Computed values

Within DFT-HSE06, SnMg$_2$SrSi (I4mm, #107) is found to have a volume of 25.3 Å³ per atom.
Within DFT-r2SCAN, Ta$_3$TiSi$_2$ (Fmm2, #42) (remark: without LO-TO splitting) is found to have a highest zone-center phonon frequency of 440 cm⁻¹.